DFT results

crystal & symmetry & method & remark & magnetic ordering temperature T$_{ord}$ (total-energy mapping method) [K] \\
\hline
ordered CrSeI$_{0.5}$Br$_{0.5}$ & Pmm2 & r2SCAN+rVV10 fit to orders, Monte Carlo & from a model that lacks a coupling along its rows & 209 \\
CrTeI & R3m & r2SCAN+rVV10 fit to orders, Monte Carlo & - & 196 \\